Q: What does r2SCAN give for NbCrGe in #189?
A: The 4p-projected electron count per Ge site in the occupied bands is 3.0 and the centre of gravity of the occupied Ge 4p states with respect to the Fermi energy is -3.73 eV.

Q: What does r2SCAN give for SmNiGa in #62?
A: The 4p-projected electron count per Ga site in the occupied bands is 2.3 and the centre of gravity of the occupied Ga 4p states with respect to the Fermi energy is -2.32 eV.

Task: estimate the r2SCAN+U result for Ag2CuP2O7 in #15.
Answer: 4d-projected electron count per Ag site in the occupied bands 9.9, occupied Ag 4d band center relative to the valence band maximum -1.57 eV, 3d-projected electron count per Cu site in the occupied bands 9.2, occupied Cu 3d band center relative to the valence band maximum -4.20 eV, 3p-projected electron count per P site in the occupied bands 1.1 and occupied P 3p band center relative to the valence band maximum -6.47 eV

Task: estimate the r2SCAN result for AuGaAl in P4/nmm.
Answer: 5d-projected electron count per Au site in the occupied bands 9.5, centre of gravity of the occupied Au 5d states with respect to the Fermi energy -6.09 eV, 4s-projected electron count per Ga site in the occupied bands 1.2, centre of gravity of the occupied Ga 4s states with respect to the Fermi energy -6.37 eV, 4p-projected electron count per Ga site in the occupied bands 2.1 and centre of gravity of the occupied Ga 4p states with respect to the Fermi energy -3.74 eV

Q: What does r2SCAN give for La2PdAgAs2O2 in #115?
A: The 2p-projected electron count per O site in the occupied bands is 4.7 and the centre of gravity of the occupied O 2p states with respect to the Fermi energy is -3.82 eV.

Task: estimate the r2SCAN result for ZrFe6Ga6 in Immm.
Answer: 4p-projected electron count per Ga site in the occupied bands 2.4 and centre of gravity of the occupied Ga 4p states with respect to the Fermi energy -3.60 eV

Q: What does r2SCAN+rVV10 give for Cs2RbAg3P2 in #166?
A: The 5p-projected electron count per Cs site in the occupied bands is 6.0, the occupied Cs 5p band center relative to the valence band maximum is -8.86 eV, the 4p-projected electron count per Rb site in the occupied bands is 6.0, the occupied Rb 4p band center relative to the valence band maximum is -12.39 eV, the 4d-projected electron count per Ag site in the occupied bands is 9.8 and the occupied Ag 4d band center relative to the valence band maximum is -3.86 eV.

Task: estimate the r2SCAN result for Li6Gd2UN6 in #162.
Answer: 5f-projected electron count per U site in the occupied bands 2.7, occupied U 5f band center relative to the valence band maximum -1.39 eV, 2p-projected electron count per N site in the occupied bands 4.2 and occupied N 2p band center relative to the valence band maximum -1.81 eV